Q: What does r2SCAN meta-GGA give for LiRhSc2 [Fm-3m]?
A: The density is 4.734 g/cm³, the mean distance to the nearest neighbour is 2.834 Å, the lattice constant a is 6.544 Å and the mean distance from the Sc site to its 8 nearest neighbours is 2.834 Å.

Q: What does GGA-PBEsol give for potassium aurate(III) (KAuO2) [Cmcm]?
A: The density is 5.834 g/cm³, the mean distance to the nearest neighbour is 2.161 Å, the lattice constant a is 4.304 Å, the lattice constant b is 11.84 Å, the lattice constant c is 5.992 Å and the mean distance from the K site to its 9 nearest neighbours is 2.957 Å.
In the lab, KAuO2 (Pmmm) shows a density of 7.06 g/cm³ (X-ray powder diffraction).